{"compound": "monoclinic KHC₅O₄S₂", "space_group": "P2₁/c", "method": "HSE06", "calculated band gap [eV]": 1.65}
{"compound": "monoclinic Cl₈Ga₂NpPb", "space_group": "P2/m", "method": "HSE06", "calculated band gap [eV]": 2.02}